We ran scalar-relativistic CCSD(T) on an isolated neutral Si–Co atom pair (lowest electronic state found, spin-unrestricted) (remark: unlike r2SCAN's) and found that its net number of unpaired spins at a separation of 0.45 Å is 1. We ran scalar-relativistic Hartree-Fock on an isolated pair of neutral Xe and Ba atoms (lowest electronic state found, spin-unrestricted) (remark: unlike r2SCAN's) and found that its net number of unpaired spins at a separation of 0.7 Å is 0.00, its net number of unpaired spins at a separation of 0.8 Å is 6, its net number of unpaired spins at a separation of 1.1 Å is 2, its net number of unpaired spins at a separation of 1.2 Å is 2, its net number of unpaired spins at a separation of 1.3 Å is 2 and its net number of unpaired spins at a separation of 1.4 Å is 4. When an isolated pair of neutral Rb and Y atoms (lowest electronic state found, spin-unrestricted) is calculated with scalar-relativistic r2SCAN (remark: spin-contaminated, so the true ground state's may differ), the net number of unpaired spins at a separation of 0.3 Å is 0.00, the net number of unpaired spins at a separation of 1.2 Å is 0.00, the net number of unpaired spins at a separation of 1.3 Å is 0.00, the net number of unpaired spins at a separation of 1.4 Å is 0.00 and the net number of unpaired spins at a separation of 1.5 Å is 0.00. When an isolated neutral Cl–Sn atom pair (lowest electronic state found, spin-unrestricted) is calculated with scalar-relativistic r2SCAN, the net number of unpaired spins at a separation of 1.2 Å is 1, the net number of unpaired spins at a separation of 1.3 Å is 1, the net number of unpaired spins at a separation of 1.4 Å is 1, the net number of unpaired spins at a separation of 1.5 Å is 1, the net number of unpaired spins at a separation of 1.6 Å is 1 and the net number of unpaired spins at a separation of 1.8 Å is 1. We ran scalar-relativistic MP2 on an isolated neutral Ni–Os atom pair (lowest electronic state found, spin-unrestricted) (remark: less sure, as one determinant describes the pair poorly; unlike r2SCAN's) and found that its net number of unpaired spins at a separation of 1.6 Å is 2, its net number of unpaired spins at a separation of 1.8 Å is 2 and its net number of unpaired spins at a separation of 2 Å is 6. When an isolated neutral Ar–Rb atom pair (lowest electronic state found, spin-unrestricted) is calculated with scalar-relativistic ωB97M-V (remark: unlike r2SCAN's), the net number of unpaired spins at a separation of 1.1 Å is 1. We ran scalar-relativistic r2SCAN on an isolated pair of neutral As and Bi atoms (lowest electronic state found, spin-unrestricted) and found that its net number of unpaired spins at a separation of 1.5 Å is 0.00, its net number of unpaired spins at a separation of 1.6 Å is 0.00, its net number of unpaired spins at a separation of 1.8 Å is 0.00, its net number of unpaired spins at a separation of 2 Å is 0.00 and its net number of unpaired spins at a separation of 2.2 Å is 0.00. We ran scalar-relativistic r2SCAN on an isolated pair of neutral Mg and La atoms (lowest electronic state found, spin-unrestricted) and found that its net number of unpaired spins at a separation of 0.6 Å is 3, its net number of unpaired spins at a separation of 0.7 Å is 5, its net number of unpaired spins at a separation of 0.8 Å is 5, its net number of unpaired spins at a separation of 0.9 Å is 5, its net number of unpaired spins at a separation of 1 Å is 5 and its net number of unpaired spins at a separation of 1.1 Å is 5. We ran scalar-relativistic r2SCAN on an isolated pair of neutral N and Cd atoms (lowest electronic state found, spin-unrestricted) and found that its net number of unpaired spins at a separation of 1 Å is 1, its net number of unpaired spins at a separation of 1.1 Å is 1, its net number of unpaired spins at a separation of 1.2 Å is 1, its net number of unpaired spins at a separation of 1.3 Å is 1, its net number of unpaired spins at a separation of 1.4 Å is 1 and its net number of unpaired spins at a separation of 1.5 Å is 1. When an isolated neutral C–Fe atom pair (lowest electronic state found, spin-unrestricted) is calculated with scalar-relativistic r2SCAN, the net number of unpaired spins at a separation of 0.1 Å is 2, the net number of unpaired spins at a separation of 0.125 Å is 2, the net number of unpaired spins at a separation of 0.15 Å is 2, the net number of unpaired spins at a separation of 0.2 Å is 2, the net number of unpaired spins at a separation of 0.25 Å is 0.00 and the net number of unpaired spins at a separation of 0.3 Å is 0.00. We ran scalar-relativistic CCSD(T) on an isolated pair of neutral Y and Au atoms (lowest electronic state found, spin-unrestricted) (remark: unlike r2SCAN's) and found that its net number of unpaired spins at a separation of 0.4 Å is 0.00. When an isolated pair of neutral Mn and Nb atoms (lowest electronic state found, spin-unrestricted) is calculated with scalar-relativistic CCSD(T) (remark: unlike r2SCAN's), the net number of unpaired spins at a separation of 0.4 Å is 0.00. We ran scalar-relativistic r2SCAN on an isolated neutral V–Cu atom pair (lowest electronic state found, spin-unrestricted) and found that its net number of unpaired spins at a separation of 0.2 Å is 4, its net number of unpaired spins at a separation of 0.25 Å is 4, its net number of unpaired spins at a separation of 0.3 Å is 4, its net number of unpaired spins at a separation of 0.35 Å is 2, its net number of unpaired spins at a separation of 0.4 Å is 2 and its net number of unpaired spins at a separation of 0.45 Å is 0.00. We ran scalar-relativistic MP2 on an isolated neutral V–Ga atom pair (lowest electronic state found, spin-unrestricted) (remark: less sure, as one determinant describes the pair poorly; unlike r2SCAN's) and found that its net number of unpaired spins at a separation of 1.5 Å is 0.00. We ran scalar-relativistic LDA on an isolated neutral N–Sb atom pair (lowest electronic state found, spin-unrestricted) (remark: unlike r2SCAN's) and found that its net number of unpaired spins at a separation of 1 Å is 0.00. We ran scalar-relativistic r2SCAN on an isolated neutral Ga–Rb atom pair (lowest electronic state found, spin-unrestricted) and found that its net number of unpaired spins at a separation of 0.6 Å is 4, its net number of unpaired spins at a separation of 0.7 Å is 2, its net number of unpaired spins at a separation of 0.8 Å is 2, its net number of unpaired spins at a separation of 0.9 Å is 2, its net number of unpaired spins at a separation of 1 Å is 2 and its net number of unpaired spins at a separation of 1.1 Å is 2. We ran scalar-relativistic r2SCAN on an isolated neutral Kr–W atom pair (lowest electronic state found, spin-unrestricted) and found that its net number of unpaired spins at a separation of 2.4 Å is 6, its net number of unpaired spins at a separation of 2.6 Å is 6, its net number of unpaired spins at a separation of 2.8 Å is 6, its net number of unpaired spins at a separation of 3 Å is 6 and its net number of unpaired spins at a separation of 3.25 Å is 6. When an isolated neutral Mo–Hg atom pair (lowest electronic state found, spin-unrestricted) is calculated with scalar-relativistic ωB97M-V (remark: unlike r2SCAN's), the net number of unpaired spins at a separation of 0.9 Å is 2, the net number of unpaired spins at a separation of 1.3 Å is 2, the net number of unpaired spins at a separation of 1.4 Å is 2 and the net number of unpaired spins at a separation of 1.8 Å is 4. When an isolated neutral Li–Cs atom pair (lowest electronic state found, spin-unrestricted) is calculated with scalar-relativistic ωB97M-V (remark: unlike r2SCAN's), the net number of unpaired spins at a separation of 1.3 Å is 0.00, the net number of unpaired spins at a separation of 1.4 Å is 0.00, the net number of unpaired spins at a separation of 1.5 Å is 0.00, the net number of unpaired spins at a separation of 1.6 Å is 0.00, the net number of unpaired spins at a separation of 1.8 Å is 0.00 and the net number of unpaired spins at a separation of 2 Å is 0.00. We ran scalar-relativistic Hartree-Fock on an isolated neutral N–Hg atom pair (lowest electronic state found, spin-unrestricted) (remark: unlike r2SCAN's) and found that its net number of unpaired spins at a separation of 1.5 Å is 3 and its net number of unpaired spins at a separation of 1.6 Å is 3. When an isolated pair of neutral Al and Se atoms (lowest electronic state found, spin-unrestricted) is calculated with scalar-relativistic r2SCAN, the net number of unpaired spins at a separation of 1.2 Å is 1, the net number of unpaired spins at a separation of 1.3 Å is 1, the net number of unpaired spins at a separation of 1.4 Å is 1, the net number of unpaired spins at a separation of 1.5 Å is 1, the net number of unpaired spins at a separation of 1.6 Å is 1 and the net number of unpaired spins at a separation of 1.8 Å is 1. When an isolated neutral Cl–Y atom pair (lowest electronic state found, spin-unrestricted) is calculated with scalar-relativistic CCSD(T) (remark: unlike r2SCAN's), the net number of unpaired spins at a separation of 1 Å is 2, the net number of unpaired spins at a separation of 1.2 Å is 2 and the net number of unpaired spins at a separation of 1.3 Å is 0.00. When an isolated neutral Ge–Cs atom pair (lowest electronic state found, spin-unrestricted) is calculated with scalar-relativistic r2SCAN, the net number of unpaired spins at a separation of 2.4 Å is 1, the net number of unpaired spins at a separation of 2.6 Å is 3 and the net number of unpaired spins at a separation of 2.8 Å is 3. We ran scalar-relativistic Hartree-Fock on an isolated pair of neutral Si and Ag atoms (lowest electronic state found, spin-unrestricted) (remark: unlike r2SCAN's) and found that its net number of unpaired spins at a separation of 1.6 Å is 3, its net number of unpaired spins at a separation of 1.8 Å is 3, its net number of unpaired spins at a separation of 2 Å is 3 and its net number of unpaired spins at a separation of 2.2 Å is 3. When an isolated neutral Na–K atom pair (lowest electronic state found, spin-unrestricted) is calculated with scalar-relativistic ωB97M-V (remark: unlike r2SCAN's), the net number of unpaired spins at a separation of 0.7 Å is 0.00. We ran scalar-relativistic LDA on an isolated pair of neutral Mg and Se atoms (lowest electronic state found, spin-unrestricted) (remark: unlike r2SCAN's) and found that its net number of unpaired spins at a separation of 0.3 Å is 0.00. When an isolated neutral S–Zr atom pair (lowest electronic state found, spin-unrestricted) is calculated with scalar-relativistic r2SCAN, the net number of unpaired spins at a separation of 1.3 Å is 4, the net number of unpaired spins at a separation of 1.4 Å is 2, the net number of unpaired spins at a separation of 1.5 Å is 2, the net number of unpaired spins at a separation of 1.6 Å is 2, the net number of unpaired spins at a separation of 1.8 Å is 2 and the net number of unpaired spins at a separation of 2 Å is 2. We ran scalar-relativistic r2SCAN on an isolated neutral Cs–La atom pair (lowest electronic state found, spin-unrestricted) (remark: spin-contaminated, so the true ground state's may differ) and found that its net number of unpaired spins at a separation of 0.35 Å is 0.00, its net number of unpaired spins at a separation of 0.4 Å is 0.00, its net number of unpaired spins at a separation of 0.7 Å is 0.00, its net number of unpaired spins at a separation of 1.6 Å is 0.00, its net number of unpaired spins at a separation of 1.8 Å is 0.00 and its net number of unpaired spins at a separation of 2 Å is 2. We ran scalar-relativistic r2SCAN on an isolated neutral P–Y atom pair (lowest electronic state found, spin-unrestricted) and found that its net number of unpaired spins at a separation of 0.5 Å is 2, its net number of unpaired spins at a separation of 0.6 Å is 2, its net number of unpaired spins at a separation of 0.7 Å is 2, its net number of unpaired spins at a separation of 0.8 Å is 2, its net number of unpaired spins at a separation of 0.9 Å is 2 and its net number of unpaired spins at a separation of 1 Å is 2. We ran scalar-relativistic r2SCAN on an isolated neutral Nb–Ba atom pair (lowest electronic state found, spin-unrestricted) and found that its net number of unpaired spins at a separation of 0.9 Å is 1, its net number of unpaired spins at a separation of 1 Å is 1, its net number of unpaired spins at a separation of 1.1 Å is 1, its net number of unpaired spins at a separation of 1.2 Å is 3, its net number of unpaired spins at a separation of 1.3 Å is 3 and its net number of unpaired spins at a separation of 1.4 Å is 3. We ran scalar-relativistic ωB97M-V on an isolated neutral Be–Kr atom pair (lowest electronic state found, spin-unrestricted) (remark: unlike r2SCAN's) and found that its net number of unpaired spins at a separation of 0.45 Å is 0.00 and its net number of unpaired spins at a separation of 0.6 Å is 0.00. We ran scalar-relativistic ωB97M-V on an isolated neutral N–Mo atom pair (lowest electronic state found, spin-unrestricted) (remark: unlike r2SCAN's) and found that its net number of unpaired spins at a separation of 0.9 Å is 1.